Task: estimate the HSE06 on r2SCAN geometries result for an O atom (bonded to 1 In and 3 Ga; 3.73 Å from the defect) at an O vacancy (charge 0; the missing O was bonded to 1 In and 2 Ga; nearest metals In at 1.6 Å, Ga at 1.7 Å, Ga at 2.1 Å, Ga at 3.5 Å and Ga at 3.7 Å) in amorphous mixed oxide of indium, gallium and zinc in the atomic proportions 1:2:1 (remark: such values missed their lab check; a learned potential made the glass).
Answer: quadrupole coupling C_Q of ¹⁷O -2.61 MHz